DFT results

| Crystal | Space group | Method | Remark | Result |
|---|---|---|---|---|
| monoclinic MnPd4Pt | P2/m | r2SCAN | - | Mn spin moment magnitude (with SOC) 4.13 μB |
| triclinic C30H48O2 | P-1 | r2SCAN+rVV10 | - | minimum C–H interatomic distance 1.08 Å; minimum C–O interatomic distance 1.35 Å; distance between nearest carbon atoms 1.37 Å |
| trigonal Y2Au4In3 | P-3m1 | r2SCAN | - | average interband ε₂ between 800 and 2500 nm 64 |
| ZrNiRhZn | F-43m | r2SCAN | - | Re(ε) at 633 nm 7.8; imaginary part of the dielectric constant at a wavelength of 633 nm 11 |
| tetragonal Na4HgBr4 | I4/m | r2SCAN+rVV10 | - | E above hull 109 meV atom⁻¹; cohesive energy E_c 2.74 eV atom⁻¹; mass per unit volume 3.76 g cm⁻³; formation enthalpy with spin-orbit coupling -1.478 eV atom⁻¹ |
| orthorhombic ordered PtSn0.5Ge0.5 | Pmmn | r2SCAN | - | total DOS at the Fermi energy calculated with SOC 0.34 per eV per atom |
| Li2FeO3 | C2/m | r2SCAN | - | average spin moment per Fe atom including induced moments 3.8 μB |
| monoclinic Sc6Sb5Te | C2/m | r2SCAN+rVV10 | - | C11 129 GPa; C12 37.8 GPa; C13 51.6 GPa; C22 128 GPa; C23 51.5 GPa; C33 114 GPa |
| orthorhombic CaPdAl3 | Pnma | r2SCAN | - | volume-normalised absorption cross-section of a small spherical particle in water over 400–700 nm 16 μm²/μm³; volume-normalised absorption cross-section of a small spherical particle in water over 700–1350 nm 5.6 μm²/μm³ |
| orthorhombic Mg2CuGa3 | Pmm2 | r2SCAN | - | Im ε_inter at ħω = 3 eV 15; Im ε_inter at ħω = 5 eV 4.1 |
| tetragonal CaZrPd2 | P4/mmm | r2SCAN | - | spectral extent of optical hyperbolicity 0.00 eV; average interband ε₂ between 800 and 2500 nm 29 |
| orthorhombic Ba4Nb14O23 | Cmmm | r2SCAN | metallic, and in good metals electrons carry most of the heat | carrier thermal conductivity LσT at 300 K calculated with PBEsol 10 W/m·K; Pugh's ratio B/G 1.85; speed of sound (longitudinal) 6.76 km/s; v_t 3.79 km/s; mean sound speed 4.22 km/s; Debye characteristic temperature 532 K; minimum lattice thermal conductivity 1.4 W/m·K |